Calculated properties

Task: estimate the transition-state theory on r²SCAN+rVV10 result for the reaction Si-Si + HCl → Si-Cl + H-Si of one molecule with one Si-Si bond in a-SiC:H with 42 at.% H (modeled as Si40C44H60) (Si–Si scission at a site chosen as representative, 2.39 Å bond, target Si bound to 1 H, 2 C and 1 Si, leaving-group Si to 2 C and 2 Si at 95°, 115° and 130° to the cleaved bond) (remark: not checked against measurements; the glass is a bond-switching model; may be several orders of magnitude too high; the highest of 2 saddles; no tunnelling or back reaction).
Answer: intrinsic rate constant at 25 °C with the molecule in place at the bond (log10 of the value in s⁻¹) -18.6 and lg r at 25 °C (reaction frequency r per bond in s⁻¹, gas uptake equilibrated at 1 bar) -33.3

Task: estimate the transition-state theory on r²SCAN+rVV10 result for the reaction Ti-O + H2O → Ti-OH + H-O of one molecule with one Ti-O bond in amorphous phase of SrTiO3 (for cleavage of an individual 1.76 Å Ti–O bond chosen for a low-lying transition state, target Ti bearing 5 O, departing O shared by 1 Ti and 2 Sr at 96° and 141° to that bond) (remark: not checked against measurements; a learned potential made the glass; other bonds change too; the search is unsure in glasses with a metal; includes the molecule's move from another atom, where it may react more easily; the attacked bond doesn't fully break; no tunnelling or back reaction).
Answer: intrinsic rate constant at 400 °C with the molecule in place at the bond (log10 of the value in s⁻¹) 12.6 and intrinsic rate constant at 900 °C with the molecule in place at the bond (log10 of the value in s⁻¹) 12.8

Task: estimate the transition-state theory on r²SCAN+rVV10 result for the reaction Si-N + H2 → Si-H + H-N of one molecule with one Si-N bond in silicon-rich amorphous SiN:H network in which H makes up 13% of the atoms (Si52N56H16 cell) (a single typical 1.71 Å bond between the attacked Si (bound to 4 N) and the leaving N (bound to 3 Si, angles to the bond 105° and 117°)) (remark: not checked against measurements; the glass is a bond-switching model; other bonds change too; may be several orders of magnitude too high; the attacked bond doesn't fully break; no tunnelling or back reaction).
Answer: intrinsic rate constant at 25 °C with the molecule in place at the bond (log10 of the value in s⁻¹) -28.8 and lg r at 25 °C (reaction frequency r per bond in s⁻¹, gas uptake equilibrated at 1 bar) -33.5

Task: estimate the transition-state theory on r²SCAN+rVV10 result for the reaction P-O + HCl → P-Cl + H-O of one molecule with one P-O bond in phosphorus-doped oxide (PSG) with 1 P per 8 Si (Si32P4O74 cell) (at one 1.58 Å bond of the attacked PO4 unit, selected for low transition-state energy, the leaving O bridging 1 P and 1 Si at an angle of 137°) (remark: not checked against measurements; the glass is a bond-switching model; other bonds change too; may be several orders of magnitude too high; the highest of 2 saddles; no tunnelling or back reaction).
Answer: intrinsic rate constant at 25 °C with the molecule in place at the bond (log10 of the value in s⁻¹) -13.3 and lg r at 25 °C (reaction frequency r per bond in s⁻¹, gas uptake equilibrated at 1 bar) -17.1